With PBEsol, we obtain for TaWGe₂Si₂ (010) [Amm2, No. 38] (7.0 Å film) a vacuum work function of 4.35 eV.
With PBE, we obtain for Pt₃TeS₃Se₂ [Cm, No. 8] (remark: doubtful) a N(E) within ~0.4 eV of EF of 0.223 states/eV per atom.
Calculations on a neutral Li interstitial in Ga2AlInAs2BiSb [Pm] (32-atom cell, from the pure elements) with PBEsol (remark: doubtful) yield a defect formation enthalpy ΔHf of -0.35 eV.
Calculations on CaLi₂ (100) [I4/mmm, No. 139] (9.5 Å film) with PW91 yield a vacuum work function of 2.90 eV.